Simulation summary

Formula & Symmetry & Method & Result \\
\hline
Cs3AcBi2Te6 & C2/m & r2SCAN+rVV10 & field gradient Vzz (Bi) -3.22 ×10²¹ V/m²; field gradient's asymmetry (Bi) 0.06; quadrupole coupling size (Bi) 32.9 MHz; highest NQR line (Bi) 5.48 MHz; field gradient Vzz (Ac) 9.12 ×10²¹ V/m²; field gradient's asymmetry (Ac) 0.15 \\
VGa2Al & I-4m2 & r²SCAN & field gradient Vzz (V) -4.60 ×10²¹ V/m²; field gradient's asymmetry (V) 0.00; quadrupole coupling size (V) 5.79 MHz; highest NQR line (V) 1.24 MHz; field gradient Vzz (Al) -0.96 ×10²¹ V/m²; field gradient's asymmetry (Al) 0.00 \\